Calculated properties

Task: estimate the DFT (PBE) result for the (110) surface of CrNbO4 [I41md] (4.7 Å film).
Answer: average nearest-neighbor distance 1.868 Å, film thickness measured between the outermost atomic centers 4.314 Å and minimum distance between any two atoms 1.847 Å

Q: What does DFT (PBEsol) give for WTiO4(100) [I-4m2, No. 119] (5.8 Å film)?
A: The calculated bandgap is 0.00 eV.

Task: estimate the DFT (PBEsol) result for the (11-20) surface of AuAg3 [R-3m] (8.6 Å film).
Answer: WF 4.50 eV

Task: estimate the DFT-LDA result for the (10-10) surface plane of titanium monoaluminide (TiAl) [P-3m1, No. 164] (5.1 Å film) (remark: doubtful: it includes the strain energy of another functional's geometry).
Answer: surface energy γ 1.63 J/m²

Q: What does DFT (PBE) give for Pt-site Ag in Li2PtH4 [I4/mmm, No. 139] (1 in 4) (remark: doubtful: it includes the strain energy of another functional's geometry)?
A: The ΔE_sub is 3.09 eV.

Task: estimate the DFT (PBEsol) result for orthorhombic platinum monosilicide(010) [Pnma, No. 62] (3.6 Å film).
Answer: average nearest-neighbor distance 2.420 Å, film thickness measured between the outermost atomic centers 2.620 Å and minimum distance between any two atoms 2.420 Å

Q: What does DFT-LDA give for the (11-20) surface of Ti2NP [R-3m] (7.9 Å film) (remark: doubtful: it includes the strain energy of another functional's geometry)?
A: The surface energy γ is 2.21 J/m².

Q: What does HSE06 hybrid DFT give for Al-site Ge in a sheet of aluminium monosulfide (AlS) (1 in 18) (remark: doubtful)?
A: The electron affinity χ is 3.52 eV.